DFT results

Ta substituting for Ru at the Σ3 (112)[1-10] symmetric tilt grain boundary in CsCl-type RuAl, substituting for Ru 1.3 Å from the boundary plane, one solute atom per 0.87 nm² by r2SCAN (remark: not checked against measurements; the host has moments that may be an artifact) → segregation energy from substitutional solution in the RuAl bulk (negative when the solute is bound) -0.72 eV